At the RPBE level, the (20-21) surface plane of magnesium nickel rhodium phosphide (MgNi3Rh3P4) (space group P-6m2, No. 187) shows an adsorption energy of C by RPBE of 2.76 eV. At the DFT-LDA level, the (0001) surface plane of Ca2Al7 intermetallic (space group R-3m, No. 166) shows a surface energy of 0.9 J/m2. At the r2SCAN+rVV10 level, CaCuIn3 intermetallic (space group Pmma, No. 51) shows a mean surface energy of the equilibrium shape of 0.917 J/m², a share of the equilibrium shape on its main form of face of 34 %, a flatness of the equilibrium shape of 1.05, an elongation of the equilibrium shape of 1.01, a sphericity of the equilibrium shape of 0.95 and a formation energy of a 5 nm particle of -0.201 eV per atom. At the r2SCAN+rVV10 level, barium yttrium aluminum telluride (Ba2YAlTe5) (space group Cmc21, No. 36) shows a formation energy of -1.6 eV/atom. According to HSE06 hybrid DFT, Ga2SiTe (space group I-42d) has a calculated least direct gap of 1.59 eV, a calculated band gap with spin-orbit coupling of 1.27 eV, a density of 4.71 g/cm³ and an energy above competing phases of 28 meV/atom. At the HSE06 with spin-orbit coupling where it matters, at 300 K level, tetragonal germanium(IV) oxide shows a density-of-states mass of the electrons in HSE06 of 0.28 mₑ. According to r2SCAN meta-GGA, Mg5GaSn intermetallic (space group P4/mmm, No. 123) has a volume of 22 Å³/atom. At the r2SCAN+rVV10 level, Ge3P4 (space group P-43m) shows a magnetic moment of 0.0 μB/atom. According to r2SCAN+rVV10, strontium lanthanum oxide (Sr2La2O5) (space group Cmce, No. 64) has a volume of 16 Å³/atom. At the r2SCAN+rVV10 level, HgCu2SiSe2S2 (space group C2, No. 5) shows a flatness of the equilibrium shape of 1.22, a share of the equilibrium shape on its main form of face of 29 % and a mean surface energy of the equilibrium shape of 0.56 J/m². According to RPBE, the (10-10) surface plane of Zr5GeSb3 (space group P63/mcm, No. 193) has an adsorption energy of H by RPBE of -0.89 eV. At the r2SCAN+rVV10 level, ordered Mg0.2Zn0.8Te (space group I-4m2, No. 119) shows a formation energy of -0.6 eV/atom. At the r2SCAN meta-GGA level, an isolated H impurity in V3SiC2 (space group P63/mmc, No. 194) shows a heat of solution of H on C's site of -0.39 eV, a heat of solution of H on C's site at saturation of -0.14 eV and a change of volume by one atom of H on C's site of -0.1 Å³. At the r2SCAN meta-GGA level, Cs3Cu2Br6 (space group I4/mmm) shows a bulk modulus of 20 GPa. At the r2SCAN meta-GGA level, indium niobium sulfide (In31NbS32) (space group Cm, No. 8) shows a volume of 24 Å³/atom. According to HSEsol, BaMg3Cd8Te12 (space group P1) has a calculated least direct gap of 1.81 eV, a calculated band gap with spin-orbit coupling of 1.54 eV, a density of 5.28 g/cm³ and an energy above competing phases of 56 meV/atom. At the r2SCAN meta-GGA level, the (101) surface plane of Ti2BN (space group Cmcm, No. 63) shows a surface energy of 2.1 J/m2. At the r2SCAN+rVV10 level, the (1-11) surface plane of SnZnCu2TeSe3 (space group P1, No. 1) (remark: may be polar) shows a surface energy of 0.5 J/m2. According to RPBE, the (0001) surface plane of Ta3MnFe8 intermetallic (space group R3m, No. 160) has an adsorption energy of O by RPBE of -1.58 eV, an adsorption energy of C by RPBE of 1.67 eV and an adsorption energy of C less that of O by RPBE of 3.25 eV. At the HSE06 hybrid DFT level, Aurivillius-phase calcium bismuth tantalate (space group Cmc21, No. 36) shows a calculated band gap of 4.3 eV. According to rev-vdW-DF2, S7F48Te (space group Im-3m, No. 229) has a density of 2.49 g/cm³ and an energy above competing phases of 10 meV/atom. At the r2SCAN meta-GGA level, SrZr63 intermetallic (space group Im-3m, No. 229) shows a density of 6.46 g/cm³, an energy above competing phases of 131 meV/atom, a cohesive energy of 5.50 eV/atom and a states at Fermi level of 1.43 per eV per atom. According to r2SCAN meta-GGA, rock-salt holmium monobismuthide (remark: 4f moments left out) has a magnetic moment of 0.0 μB/atom. According to r2SCAN0, Sc11Ga20TcO48 (space group F222) has a formation energy of -2.7 eV/atom.